| compound | space group | system | method | remark | defect formation energy [eV] |
|---|---|---|---|---|---|
| AgAl$_{7}$ | P4/mmm | neutral Al vacancy (V$_{\mathrm{Al}}$) (site 1 of 4), supercell of 32 atoms, under aluminum-rich conditions | r2SCAN+SOC | doubtful: it includes the strain energy of another functional's geometry | 0.81 |